PET-MAD-S 1.6+D3(BJ) (machine-learned potential) gives trigonal ordered MoS$_{1.5}$Se$_{0.5}$ in P$\bar{3}$m1 a ΔE vs. P3m1 order of 1.434 meV per atom.